bare Mo(110), surface Mo atom (bonded to 10 Mo, and to Al of the adsorbate; level with the adsorbate-free surface's top heavy atom) beside intact adsorbed AlHMe2, coverage 0.89 per nm² by PBEsol ΔSCF on r²SCAN+rVV10 geometries (remark: its lab check passed, but had no case like this; partly dissociated, with a bond stretched by over 18%; at best metastable, as a reacted form is lower) → binding energy of the Mo 3d5/2 photoemission line (zero at the Fermi level, calibrated using one measured line) 227.60 eV, Mo 3d5/2 binding energy shift relative to the substrate peak -0.30 eV
amorphous mixed oxide of indium, gallium and zinc in the atomic proportions 2:1:3, In atom (bonded to 5 O; 2.79 Å from the defect) at interstitial H (charge +1; as a hydroxyl; nearest metals Zn at 2.4 Å, Zn at 2.5 Å, In at 2.5 Å, Ga at 2.7 Å and In at 2.7 Å) by LAK on r²SCAN geometries (remark: such values missed their lab check, which had only other elements; a learned potential made the glass; includes a lasting rearrangement of the glass) → ¹¹⁵In nuclear quadrupole coupling constant (C_Q) -216 MHz
alpha-Al2O3 (R-3c), W on Al's site, net spin 1 μB at charge -2 and 0 μB at charge -3 by HISS (remark: one charge is never the lowest (negative U); one vibration describes it poorly; a lower state was found; such values missed their lab check) → dimensionless Huang–Rhys coupling constant S for the defect relaxing in charge state -2 from its charge -3 geometry 43, effective phonon energy ħΩ in charge state -2, along the -2/-3 configuration coordinate 37 meV, dimensionless Huang–Rhys coupling constant S for the defect relaxing in charge state -3 from its charge -2 geometry 36, effective phonon energy ħΩ in charge state -3, along the -2/-3 configuration coordinate 39 meV, full width at half maximum of the emission band at 0 K for hole capture at charge -3 0.57 eV
alpha-quartz GeO2 (P3121), Hf on Ge's site next to Hf on Ge's site, charge +1, spin 1/2, about C1 symmetry, nucleus: O with 1 Ge at 1.73 Å and 1 Hf at 1.92 Å, 2.68 Å from the atom with the most spin by r²SCAN on HSE06 geometries (remark: a lower, rearranged state exists; in a test radical the isotropic part was over 25% off the all-electron value) → a_iso(¹⁷O) -5.45 MHz, anisotropic part b of the ¹⁷O hyperfine interaction (A∥ = a_iso + 2b) -8.51 MHz